Q: What does LDA give for Zr-site-substituted BaZrO3 in the perovskite structure (4 Sn per 8 f.u.) (one quasi-random atomic arrangement, lattice vectors frozen at their stress-free values, symmetry P2/m, pseudo-cubic axes a, b, c from shortest to longest, one domain at 0 K) (remark: the same calculation in r2SCAN+rVV10 missed its lab check; its symmetry isn't settled)?
A: The average total (electronic + ionic) dielectric constant is 29.0, the static εr (E ∥ a) is 28.7, the εb(0) is 29.4 and the static dielectric constant along c is 28.8.

Task: estimate the HSE06 result for Sr-doped monoclinic HfO2 (P21/c) with 3.12% of cation sites doped, charge-compensating O vacancies on 1.56% of O sites and uncompensated O vacancies on a further 3.12% (zero stress, one Hf31SrO61 special quasirandom structure (SQS)) (remark: not checked against measurements).
Answer: εr^S (static, mean) 17.3, mean optical dielectric constant 4.54, minimum principal value of the static relative permittivity tensor at fixed strain 14.6, second-largest principal static permittivity at constant strain 17.9 and maximum principal value of the clamped static dielectric tensor (constant strain) 19.3